Calculated properties

| Crystal | Symmetry | System | Functional | Bader charge of Mn (in the lowest state) [e] | Magnetic moment of Mn (in the lowest state) [μB] | Relaxation volume (in the lowest state) [Å³] | Shortest Mn-Ti distance (in the lowest state) [Å] | Shortest Mn-Ru distance (in the lowest state) [Å] |
|---|---|---|---|---|---|---|---|---|
| Ru-Ti compound RuTi | Pm-3m, no. 221 | vacancy-mediated Mn diffusion, occupying the Ru lattice site, associated with a missing Ru atom | r²SCAN | -0.77 | 0 | -6.2 | 2.61 | 3.06 |